Within harmonic transition-state theory on r2SCAN+rVV10//rev-vdW-DF2, the reaction H2* + Br* → HBr* + H* on Si-terminated C49-TiSi2(021) (axes a < c < b) (remark: the same calculation in rev-vdW-DF2 missed its lab check on barriers) is found to have a log10 of the forward reaction rate per site in s⁻¹ at unit coverages and 200 °C of -5.6, a log10 of the forward reaction rate per site in s⁻¹ at unit coverages and 300 °C of -3.0, a log10 of the forward reaction rate per site in s⁻¹ at unit coverages and 400 °C of -1.1 and a log₁₀(k_−1/s⁻¹), reverse step, per site with θ = 1 for each reacting adsorbate, T = 300 °C of 8.1.
Within harmonic transition-state theory on optB88-vdW//rev-vdW-DF2, the reaction AlCl2I* → AlClI* + Cl* on Al-terminated Al3Ta(110) (remark: the same calculation in rev-vdW-DF2 missed its lab check on barriers) is found to have a base-10 logarithm of the forward reaction rate constant in s⁻¹ at 200 °C of 8.0, a base-10 logarithm of the forward reaction rate constant in s⁻¹ at 300 °C of 8.9, a base-10 logarithm of the forward reaction rate constant in s⁻¹ at 400 °C of 9.5, a log₁₀(k_−1/s⁻¹), reverse step, per site with θ = 1 for each reacting adsorbate, T = 300 °C of 12.3 and a log10 of the reactive sticking coefficient at 300 °C of 0.0.
Within harmonic transition-state theory on r2SCAN+rVV10//rev-vdW-DF2, the reaction Sc(N(CH3)2)* → Sc(CH3NCH2)* + H* on Al/Sc-terminated Al3Sc(111) (remark: the same calculation in rev-vdW-DF2 missed its lab check on barriers) is found to have a base-10 logarithm of the forward reaction rate constant in s⁻¹ at 200 °C of 3.5, a base-10 logarithm of the forward reaction rate constant in s⁻¹ at 300 °C of 5.2, a base-10 logarithm of the forward reaction rate constant in s⁻¹ at 400 °C of 6.4 and a log₁₀(k_−1/s⁻¹), reverse step, per site with θ = 1 for each reacting adsorbate, T = 300 °C of 4.3.
the reaction CH4* → CH3* + H* on Al-terminated RuAl(100) precovered with 5.6 CH3 per nm² (slab area 1.07 × 10⁻¹⁴ cm² per cell) was studied in harmonic transition-state theory on r2SCAN+rVV10//rev-vdW-DF2 (remark: the same calculation in rev-vdW-DF2 missed its lab check on clean surfaces' barriers), where its base-10 logarithm of the forward reaction rate constant in s⁻¹ at 200 °C equals -3.5, its base-10 logarithm of the forward reaction rate constant in s⁻¹ at 300 °C equals -1.0, its base-10 logarithm of the forward reaction rate constant in s⁻¹ at 400 °C equals 0.7 and its log10 of the reactive sticking coefficient at 300 °C, neglecting site blocking by the layer equals -13.1.
the bond-breaking step that turns adsorbed CH3CH2CH2CH3 into adsorbed CH3CH2CH2CH2 plus hydrogen adatom on Ni/Si-terminated NiSi(111) was studied in harmonic transition-state theory on RPBE//rev-vdW-DF2 (remark: the reactant is unbound in this method, so this means little), where its base-10 logarithm of the forward reaction rate constant in s⁻¹ at 200 °C equals -2.6, its base-10 logarithm of the forward reaction rate constant in s⁻¹ at 300 °C equals -0.1 and its base-10 logarithm of the forward reaction rate constant in s⁻¹ at 400 °C equals 1.6.
*CH3CH + *O → *CH2CH + *OH on Rh(211) was studied in harmonic transition-state theory on optB88-vdW//rev-vdW-DF2 (remark: the same calculation in rev-vdW-DF2 missed its lab check on barriers), where its log10 of the forward reaction rate per site in s⁻¹ at unit coverages and 200 °C equals 1.9, its log10 of the forward reaction rate per site in s⁻¹ at unit coverages and 300 °C equals 3.6, its log10 of the forward reaction rate per site in s⁻¹ at unit coverages and 400 °C equals 4.9 and its log₁₀(k_−1/s⁻¹), reverse step, per site with θ = 1 for each reacting adsorbate, T = 300 °C equals 1.4.
the surface reaction CH3OH* → CH3O* + H* on the Si-terminated PtSi(011) surface (axes b < a < c) was studied in harmonic transition-state theory on rev-vdW-DF2 (remark: this method missed its lab check on barriers), where its base-10 logarithm of the forward reaction rate constant in s⁻¹ at 200 °C equals 11.1, its base-10 logarithm of the forward reaction rate constant in s⁻¹ at 300 °C equals 11.4, its base-10 logarithm of the forward reaction rate constant in s⁻¹ at 400 °C equals 11.6, its log₁₀(k_−1/s⁻¹), reverse step, per site with θ = 1 for each reacting adsorbate, T = 300 °C equals -2.4 and its log10 of the reactive sticking coefficient at 300 °C equals 0.0.
Within harmonic transition-state theory on r2SCAN+rVV10//rev-vdW-DF2, the reaction Ru(CH3)Cp(CO)* → Ru(CH3)(CO)* + (Cp)* on Ru(0001) (remark: the same calculation in rev-vdW-DF2 missed its lab check on barriers; DFT didn't follow the whole path) is found to have a base-10 logarithm of the forward reaction rate constant in s⁻¹ at 200 °C of 5.9, a base-10 logarithm of the forward reaction rate constant in s⁻¹ at 300 °C of 7.1, a base-10 logarithm of the forward reaction rate constant in s⁻¹ at 400 °C of 8.0 and a log₁₀(k_−1/s⁻¹), reverse step, per site with θ = 1 for each reacting adsorbate, T = 300 °C of -0.6.
Within harmonic transition-state theory on optB88-vdW//rev-vdW-DF2, the elementary step TiCl4(ads) + Al(ads) → TiCl3(ads) + AlCl(ads) on the Al-terminated (110) surface of Al3Ti (remark: the same calculation in rev-vdW-DF2 missed its lab check on barriers) is found to have a log10 of the forward reaction rate per site in s⁻¹ at unit coverages and 200 °C of 5.2, a log10 of the forward reaction rate per site in s⁻¹ at unit coverages and 300 °C of 6.6, a log10 of the forward reaction rate per site in s⁻¹ at unit coverages and 400 °C of 7.6 and a log₁₀(k_−1/s⁻¹), reverse step, per site with θ = 1 for each reacting adsorbate, T = 300 °C of 6.5.
the surface reaction W(CH3)_ads → W(CH2)_ads + H_ads on single-crystal W(110) was studied in harmonic transition-state theory on rev-vdW-DF2 (remark: this method missed its lab check on barriers), where its base-10 logarithm of the forward reaction rate constant in s⁻¹ at 200 °C equals 8.5, its base-10 logarithm of the forward reaction rate constant in s⁻¹ at 300 °C equals 9.0, its base-10 logarithm of the forward reaction rate constant in s⁻¹ at 400 °C equals 9.4 and its log₁₀(k_−1/s⁻¹), reverse step, per site with θ = 1 for each reacting adsorbate, T = 300 °C equals 5.9.
Al(C2H5)2F(a) → Al(C2H5)F(a) + C2H5(a), CoAl(110), Al/Co termination was studied in harmonic transition-state theory on r2SCAN+rVV10//rev-vdW-DF2 (remark: the same calculation in rev-vdW-DF2 missed its lab check on barriers; the slab's lower magnetic state isn't used), where its base-10 logarithm of the forward reaction rate constant in s⁻¹ at 200 °C equals 12.6, its base-10 logarithm of the forward reaction rate constant in s⁻¹ at 300 °C equals 12.6, its base-10 logarithm of the forward reaction rate constant in s⁻¹ at 400 °C equals 12.6, its log₁₀(k_−1/s⁻¹), reverse step, per site with θ = 1 for each reacting adsorbate, T = 300 °C equals 7.9 and its log10 of the reactive sticking coefficient at 300 °C equals 0.0.
Within harmonic transition-state theory on r2SCAN+rVV10//rev-vdW-DF2, scission of surface-bound MoH(CO) into surface-bound MoH and CO on Mo(110) (remark: the same calculation in rev-vdW-DF2 missed its lab check on barriers) is found to have a base-10 logarithm of the forward reaction rate constant in s⁻¹ at 200 °C of 6.0, a base-10 logarithm of the forward reaction rate constant in s⁻¹ at 300 °C of 7.3, a base-10 logarithm of the forward reaction rate constant in s⁻¹ at 400 °C of 8.2 and a log₁₀(k_−1/s⁻¹), reverse step, per site with θ = 1 for each reacting adsorbate, T = 300 °C of 11.3.